Simulation summary

According to r²SCAN+rVV10 with HSE06 band edges, P63mc BeO(11-20) on P212121 Ag2GeO3(011) has a ΔE_v (BeO relative to Ag₂GeO₃) of -1.38 eV and a ΔE_c (BeO relative to Ag₂GeO₃) of 6.97 eV. According to r²SCAN+rVV10, P2/c Lu2WO6(101) on Fm-3m KI(100) has a work of separation W_sep of 0.70 J/m², a minimum distance across the interface d_min of 2.65 Å and an interface dipole of 0.92 eV.